DFT results

With ωB97M-V//ωB97X-D3(BJ), we obtain for B–F bond cleavage on electron attachment to gas-phase BF giving F⁻ and neutral B (remark: not checked against measurements) an E$_{th}$ (thermochemical, 0 K) of 4.55 eV.